First-principles data

| Formula | Space group | System | Method | Remark | Result |
|---|---|---|---|---|---|
| Ag₂Au₅Cd | Immm, #71 | - | r2SCAN+SOC | doubtful: it includes the strain energy of another functional's geometry | ΔE_f -0.11 eV atom⁻¹ |
| ZnBeMgSe₃ | P3m1, #156 | - | HSE06 | - | calculated minimum direct band gap 3.176 eV |
| Al₅Rh₄Nb | P4/mmm, #123 | - | r²SCAN | - | phonon contribution to the basal-plane electrical resistivity at 300 K 10.86 uOhm cm; phonon-limited resistivity along the c axis at 300 K 14.08 uOhm cm; λ_e-ph 0.196; electron mean free path λ (300 K) 20.44 nm |
| Cu₃MoTi₄ | P4/mmm, #123 | - | BEEF-vdW | - | net magnetic moment μ 0.24 Bohr magnetons per atom |
| RuWTiC | P6̄m2, #187 | - | SevenNet-l3i5 (machine-learned potential) | without LO-TO splitting | highest optical phonon frequency at Γ 564 cm^-1 |
| Ag₂SiSe₃ | Cmc2₁, #36 | - | HSE06 | - | density ρ 5.307 g/cm^3; average distance from each atom to its closest neighbor 2.385 Å; cell length a 12.33 Å; unit-cell edge length b 7.325 Å; c 6.660 Å; mean bond length at the Ag site for 4-fold coordination 2.679 Å |
| V₂TiCN₂ | P3m1, #156 | - | PBEsol+DMFT | - | largest long-lived d-shell local moment in the paramagnetic state 0.230 μ_B; max. d-shell μ_inst 1.734 μ_B; m*/m_band 1.264 |
| CsLiGeF6 | P312 | - | PBEsol+D3(BJ) | - | ΔE_f -2.82 eV atom⁻¹ |
| Ru₂LaSiAs | I4mm, #107 | under biaxial strain of +1% in the (001) plane | r²SCAN | - | softest optical mode frequency at q = 0 (negative if unstable) 111.5 cm^-1 |
| In₂SeI₄ | I4/mmm, #139 | - | PET-OMat-S (machine-learned potential) | without LO-TO splitting | highest optical phonon frequency at Γ 137 cm^-1 |
| Zn₃BeSe₄ | I4̄2m, #121 | - | r²SCAN | - | ΔE_f -0.86 eV atom⁻¹ |
| AlIn₂NSb₂ | P3m1, #156 | - | PBEsol | without LO-TO splitting | highest optical phonon frequency at Γ 667 cm^-1 |
| Al₄InPAs₄ | R3m, #160 | - | GW (G0W0@r2SCAN) | - | calculated minimum direct band gap 1.956 eV |
| SnTiO₄ | I4₁/amd, #141 | using the HfSnO₄ cell parameters | r²SCAN | - | softest optical mode frequency at q = 0 (negative if unstable) -137.1 cm^-1 |
| AsTeBr | P63mc | - | rev-vdW-DF2 | - | softest optical mode frequency at q = 0 (negative if unstable) 23.21 cm^-1; isotropic average of the lattice thermal conductivity tensor at 300 K 3.360 W m-1 K-1; lattice thermal conductivity κ_⊥ (normal to c) at 300 K 4.639 W m-1 K-1; κ_l,avg (300 K, no isotope scattering) 3.394 W m-1 K-1 |
| ZrHf₂SSe₅ | Cm, #8 | under biaxial strain of -2% in the (001) plane | DD-r2SCANH | - | calculated minimum direct band gap 2.006 eV |